Compound; Symmetry; Theory; Remark; Result; expt.
MnCdS2; P3m1; r²SCAN, by a search for non-collinear orders; -; total magnetic moment allowing for noncollinear order 0.00 μB per formula unit; -
RbFeSe2O8; P321; r²SCAN+U; the magnetic order is undecided; "largest site-resolved magnetic moment 4.06 Bohr magnetons; Js 0.30 T; energy of the lowest non-ferromagnetic order relative to the ferromagnetic state 0.0 meV per magnetic atom"; -
CdI2-type CoBr2; -; r²SCAN+rVV10; -; formation energy per atom -0.63 eV/atom; formation enthalpy = -220.9 kJ/mol (C6, 298 K)
Ga3Sr2Li14; R32; DFT-PBEsol; -; volume 20.5 Å³ per atom; -
VOF; Pna21; DFT-r2SCAN; -; magnetic moment 0.67 μB per atom; -
RhNbSb; P63mc; DFT-r2SCAN; -; Rh d-band centre (occupied states only) -3.82 eV; -
HfZnF6; P-31c; DFT-PBE; -; "crystal density 5.01 g/cm3; cohesive energy of the solid 5.02 eV/atom"; -
AlCaF5; C2221; DFT-PBE; -; "crystal density 2.95 g/cm3; energy above the lowest-energy combination of other phases 32 meV per atom; cohesive energy of the solid 5.27 eV/atom"; -
Rb2LiAsO4; Cmc21; DD-r²SCANH with spin-orbit coupling; -; DD-r²SCANH Eg(min. direct) − Eg(fundamental) 0.04 eV; -
LiAg3SeS; P-6m2; DFT-r2SCAN; -; "crystal density 5.52 g/cm3; cohesive energy of the solid 3.00 eV/atom; electronic DOS g(EF) 0.32 per eV per atom"; -
RuCrO4; P-421m; r²SCAN+U; -; formation energy per atom -1.71 eV/atom; -
FeLi2O4; I-42d; r²SCAN+U; -; "largest site-resolved magnetic moment 1.42 Bohr magnetons; Js 0.00 T; energy of the lowest non-ferromagnetic order relative to the ferromagnetic state -14 meV per magnetic atom"; -
cubic SnCsI3; Pm-3m; DFT-HSE06; -; computed band gap Eg 0.49 eV; -
Tl4SnSBr4; Pm; r²SCAN+rVV10; -; formation energy per atom -0.81 eV/atom; -
V4Ba3Na4O15; R-3m; r²SCAN+U; -; volume 16.8 Å³ per atom; -
Cr2Cd2O5; C2/m; r²SCAN+U; -; "crystal density 6.45 g/cm3; energy above the lowest-energy combination of other phases 97 meV per atom"; -
Cu4SiAs2P6; P-1; a learned potential, at 300 K with vibrations, on a structure that the potential relaxed and DFT didn't; -; MLIP atomic volume at room temperature with phonon contributions 17.14 Å³ per atom; -
V2Ta2SrO11; Cm; DFT-HSE06; -; computed band gap Eg 4.22 eV; -
La2Te3; R-3c; r²SCAN+D4; -; volume 34.5 Å³ per atom; -
K3Mn2CrO6; C2/m; r²SCAN+U+rVV10; -; volume 12.3 Å³ per atom; -
BaCs3AsI2; P-6m2; DFT-r2SCAN; -; volume 52.8 Å³ per atom; -
C3S2Cl4; Cmcm; r²SCAN+D4; -; "crystal density 1.98 g/cm3; energy above the lowest-energy combination of other phases 140 meV per atom"; -
Sr2Mn2As2O; Pccm; DFT-r2SCAN; -; volume 22.9 Å³ per atom; -
TaZrS3; P6322; DFT-r2SCAN; -; "modulus of rigidity (G) 66 GPa; E-modulus 163 GPa"; -